First-principles data

Task: estimate the rev-vdW-DF2 result for an ordered monolayer of the alcohol C8H18O (R-OH → RO* + H*, R = octyl, H* on a surface anion) on clean α-Al$_2$O$_3$(0001) surface (Γ = 5.11 molecules nm⁻², 1/cell) (remark: not checked against measurements).
Answer: reaction energy per molecule (from the uncoated surface and the gas, negative if favourable) -2.25 eV and reaction energy per area (from the uncoated surface and the gas, negative if favourable) -11.5 eV/nm²

Task: estimate the BEEF-vdW on rev-vdW-DF2 geometries result for an ordered monolayer of the phosphonic acid C8H19O3P (R-PO(OH)2 → RPO3H* + H*, R = octyl, H* on a surface anion) on clean monoclinic HfO$_2$($\bar{1}$11) (Γ = 4.58 molecules nm⁻², 2/cell) (remark: not checked against measurements; a proton has passed between the heads, so the equation gives their average form).
Answer: reaction energy per molecule (from the uncoated surface and the gas, negative if favourable) -2.45 eV

Task: estimate the rev-vdW-DF2 result for an ordered monolayer of the phosphonic acid C12H27O3P (R-PO(OH)2 → RPO3H* + ½ H2, R = dodecyl) on bare Co(0001) (3.81 molecules per nm², 1 per cell) (remark: not checked against measurements).
Answer: reaction energy per molecule (from the uncoated surface and the gas, negative if favourable) -2.54 eV, reaction energy per area (from the uncoated surface and the gas, negative if favourable) -9.7 eV/nm² and work function of the uncoated surface 5.22 eV

Q: What does BEEF-vdW on rev-vdW-DF2 geometries give for an ordered monolayer of the silanetriol C11H26O4Si (O-H* + R-Si(OH)3 → O-Si(OH)2R* + H2O, R = 11-hydroxyundecyl) on hydroxylated α-quartz SiO$_2$(0001) (9.7 geminal silanols/nm²) (Γ = 4.87 molecules nm⁻², 1/cell) (remark: not checked against measurements; the silanes aren't cross-linked; includes a rearrangement of the surface)?
A: The reaction energy per molecule (from the uncoated surface and the gas, negative if favourable) is -0.66 eV.